First-principles data

Within LAK on r²SCAN geometries, an In atom (neighbours O at 2.09, 2.10, 2.15, 2.18 and 2.27 Å; nearest metal Ga at 3.15 Å; 2.42 Å from the defect) at an O vacancy (charge +1; the missing O was bonded to 2 In and 2 Zn; nearest metals Zn at 1.8 Å, In at 2.0 Å, Zn at 2.1 Å, In at 2.4 Å and Ga at 3.4 Å) in amorphous InGaZnO4 quenched at 270 K/ps (remark: not checked against measurements; a learned potential made the glass; it may ionize in a larger cell; the isotropic part lacks core polarization; this form is never the stable one in HSE06) is found to have an isotropic hyperfine parameter a for In-115 of 186 MHz, a ¹¹⁵In hyperfine coupling tensor principal component (smallest in magnitude) of 181 MHz, a ¹¹⁵In hyperfine coupling tensor principal component (intermediate in magnitude) of 183 MHz and a largest-magnitude eigenvalue of the In-115 hyperfine matrix of 194 MHz.
An In atom (neighbours O at 2.05, 2.13, 2.17, 2.17 and 2.33 Å; nearest metal Ga at 2.99 Å; 4.63 Å from the defect) at an O vacancy holding one H (charge 0; as H on metal; the missing O was bonded to 3 In and 1 Ga; nearest metals Ga at 1.8 Å, In at 2.4 Å, In at 2.5 Å, In at 2.6 Å and Ga at 3.4 Å) in amorphous In-Ga-Zn-O (In:Ga:Zn = 2:1:2) was studied in DFT-r2SCAN (remark: not checked against measurements; a learned potential made the glass; it may ionize in a larger cell; this method's Ga and In couplings were 30 to 70% too small in two measured radicals; the isotropic part lacks core polarization; this form is never the stable one in HSE06), where its isotropic hyperfine parameter a for In-115 equals 190 MHz, its ¹¹⁵In hyperfine coupling tensor principal component (smallest in magnitude) equals 189 MHz, its ¹¹⁵In hyperfine coupling tensor principal component (intermediate in magnitude) equals 190 MHz and its largest-magnitude eigenvalue of the In-115 hyperfine matrix equals 192 MHz.
Within HSE06 on r²SCAN geometries, an In atom (neighbours O at 2.06, 2.10, 2.11, 2.14 and 2.24 Å; nearest metal Ga at 2.98 Å; 6.04 Å from the defect) at an O vacancy holding one H (charge 0; as H on metal; the missing O was bonded to 2 In, 1 Ga and 1 Zn; nearest metals Ga at 1.9 Å, In at 2.4 Å, Zn at 2.5 Å, In at 2.6 Å and In at 3.6 Å) in amorphous In-Ga-Zn oxide (In:Ga:Zn = 3:2:1) (remark: not checked against measurements; a learned potential made the glass; it may ionize in a larger cell; this method's Ga and In couplings were 30 to 70% too small in two measured radicals; the isotropic part lacks core polarization; this form is never the stable one in HSE06) is found to have an isotropic hyperfine parameter a for In-115 of 41.9 MHz, a ¹¹⁵In hyperfine coupling tensor principal component (smallest in magnitude) of 41.1 MHz, a ¹¹⁵In hyperfine coupling tensor principal component (intermediate in magnitude) of 41.1 MHz and a largest-magnitude eigenvalue of the In-115 hyperfine matrix of 43.5 MHz.
An In atom (neighbours O at 2.05, 2.13, 2.13, 2.22 and 2.29 Å; nearest metal Ga at 3.27 Å; 2.25 Å from the defect) at an O vacancy (charge +1; the missing O was bonded to 4 In; nearest metals In at 2.2 Å, In at 2.3 Å, In at 2.3 Å, In at 2.4 Å and In at 3.6 Å) in amorphous InGaO_x (In/Ga = 3/1) was studied in HSE06 on r²SCAN geometries (remark: not checked against measurements; a learned potential made the glass; it may ionize in a larger cell; this method's Ga and In couplings were 30 to 70% too small in two measured radicals; the isotropic part lacks core polarization; this form is never the stable one in HSE06), where its isotropic hyperfine parameter a for In-115 equals 580 MHz, its ¹¹⁵In hyperfine coupling tensor principal component (smallest in magnitude) equals 559 MHz, its ¹¹⁵In hyperfine coupling tensor principal component (intermediate in magnitude) equals 561 MHz and its largest-magnitude eigenvalue of the In-115 hyperfine matrix equals 621 MHz.
Within DFT-r2SCAN, an In atom (neighbours O at 2.10, 2.15, 2.20, 2.21, 2.21 and 2.31 Å; nearest metal Ga at 2.88 Å; 4.53 Å from the defect) at an O vacancy (charge +1; the missing O was bonded to 2 In and 1 Ga; nearest metals Ga at 1.6 Å, In at 2.5 Å, In at 2.6 Å, Zn at 2.9 Å and Ga at 2.9 Å) in amorphous In-Ga-Zn-O (In:Ga:Zn = 2:3:1) (remark: not checked against measurements; a learned potential made the glass; this method's Ga and In couplings were 30 to 70% too small in two measured radicals; the isotropic part lacks core polarization; this form is never the stable one in HSE06) is found to have an isotropic hyperfine parameter a for In-115 of 83.8 MHz, a ¹¹⁵In hyperfine coupling tensor principal component (smallest in magnitude) of 82.0 MHz, a ¹¹⁵In hyperfine coupling tensor principal component (intermediate in magnitude) of 82.3 MHz and a largest-magnitude eigenvalue of the In-115 hyperfine matrix of 86.9 MHz.
Within HSE06 on r²SCAN geometries, an In atom (neighbours O at 2.07, 2.12, 2.15, 2.20 and 2.34 Å; nearest metal Ga at 2.93 Å; 2.23 Å from the defect) at an O vacancy (charge +1; the missing O was bonded to 3 In and 1 Ga; nearest metals In at 2.1 Å, In at 2.2 Å, In at 2.5 Å, Ga at 3.2 Å and Ga at 3.2 Å) in amorphous InGaO_x (In/Ga = 1/1) (remark: not checked against measurements; a learned potential made the glass; this method's Ga and In couplings were 30 to 70% too small in two measured radicals; the isotropic part lacks core polarization; this form is never the stable one in HSE06) is found to have an isotropic hyperfine parameter a for In-115 of 829 MHz, a ¹¹⁵In hyperfine coupling tensor principal component (smallest in magnitude) of 799 MHz, a ¹¹⁵In hyperfine coupling tensor principal component (intermediate in magnitude) of 802 MHz and a largest-magnitude eigenvalue of the In-115 hyperfine matrix of 885 MHz.
An In atom (neighbours O at 2.09, 2.14, 2.19, 2.22, 2.23 and 2.25 Å; nearest metal Zn at 3.00 Å; 5.55 Å from the defect) at an O vacancy (charge +1; the missing O was bonded to 2 In and 2 Zn; nearest metals Zn at 2.0 Å, In at 2.0 Å, In at 2.1 Å, Zn at 2.2 Å and Zn at 3.1 Å) in amorphous In-Ga-Zn-O (In:Ga:Zn = 5:1:6) was studied in DFT-r2SCAN (remark: not checked against measurements; a learned potential made the glass; it may ionize in a larger cell; this method's Ga and In couplings were 30 to 70% too small in two measured radicals; the isotropic part lacks core polarization; this form is never the stable one in HSE06), where its isotropic hyperfine parameter a for In-115 equals 62.1 MHz, its ¹¹⁵In hyperfine coupling tensor principal component (smallest in magnitude) equals 60.9 MHz, its ¹¹⁵In hyperfine coupling tensor principal component (intermediate in magnitude) equals 61.0 MHz and its largest-magnitude eigenvalue of the In-115 hyperfine matrix equals 64.4 MHz.